DFT results

| compound | case | method | remark | electronic energy ΔE of the prereaction complex referenced to the free reactants [kJ mol⁻¹] | electronic energy of TS1 (Si–O bond formation and H transfer) relative to the separated reactants [kJ mol⁻¹] | ΔE<sub>elec</sub> of the first intermediate (adduct) vs. separated reactants [kJ mol⁻¹] | electronic energy change from the isolated reactants to transition state 2 (2 transfers of hydrogen) [kJ mol⁻¹] | ΔE<sub>elec</sub> of INT2 (adduct) vs. separated reactants [kJ mol⁻¹] | electronic energy at the third saddle point (forming Si···O bond) with the separated reactants taken as zero [kJ mol⁻¹] |
|---|---|---|---|---|---|---|---|---|---|
| Si–O bond cleavage by H2O in the zirconium silicate cluster SiF<sub>3</sub>-OZr(OH)<sub>3</sub> in aqueous solution | extra explicit H2O: 3, medium: pure water, mechanism: associative | ωB97M-V/SMD//B3LYP-D4 | this method missed its lab check; includes the metal's uptake of water; the metal may hold too few waters; forms with a further bridge, which can be much lower, were left out | -96.6 | -76.1 | -117.8 | -69.1 | -100.3 | -74.3 |